{"formula": "intermetallic Zr2Ir(101) surface", "sg": "I4/mcm", "case": "6.4 Å thin film", "xc": "PBEsol", "surface energy σ [J/m²]": 2.00}
{"formula": "lanthanum aluminum germanide(110) surface", "sg": "I4_1md", "case": "4.6 Å thin film", "xc": "PBE", "surface energy σ [J/m²]": 0.93}